Calculated properties

Ti₂Co₃Sn₂ [R3m], double counting: fixed, bands: r2scan, kelvin: 600
functional: r2SCAN+DMFT at 600 K with a fixed double counting
resistivity's change with a tenth of the assumed scattering rate: 24 %
paramagnet's electronic thermal conductivity at 600 K by DMFT: 2.5 W/(m K)

CdAs [Pbca], temperature: 900, bands: hse06, carriers: electrons, doping: 19
functional: r2SCAN's bands fitted to HSE06's (with spin-orbit coupling)
band gap of the bands used, in HSE06 with spin-orbit coupling: 0.64 eV

Th₅SnO₁₂ [Pca2₁]
functional: G0W0 from r2SCAN
calculated excess of the least direct gap over the band gap by G0W0, before the exciton: 0.24 eV

(102) NbO₂ surface [I4₁/amd]
functional: DFT-r2SCAN
work function: 3.1 eV

Be₅O₂N₂ [P6₃/mmc]
functional: DFT-r2SCAN
bulk modulus: 221 GPa

Ba2SrO3 [Immm]
functional: DFT-r2SCAN
density: 5.71 g/cm³
energy above competing phases: 21 meV/atom
cohesive energy: 5.21 eV/atom

HBO [Pmmn]
functional: HSE06+D3
formation energy: -1.3 eV/atom
experiment: B3O3H3 (boroxin): formation enthalpy = -1262 kJ/mol (298 K)

Pb4AsP3 [R-3]
functional: r2SCAN+rVV10
lattice thermal conductivity along a at 300 K by the Boltzmann equation in r2SCAN: 1.84 W/(m K)
lattice thermal conductivity along b at 300 K by the Boltzmann equation in r2SCAN: 1.84 W/(m K)
lattice thermal conductivity along c at 300 K by the Boltzmann equation in r2SCAN: 1.53 W/(m K)
free path beyond which half of the heat is carried at 300 K by the Boltzmann equation in r2SCAN: 85.8 nm
mean lattice thermal conductivity with one isotope of each element at 300 K by the Boltzmann equation in r2SCAN: 1.74 W/(m K)
share of the heat-carrying phonons' scattering that is by four-phonon collisions at 300 K by the Boltzmann equation in r2SCAN: 11.9 %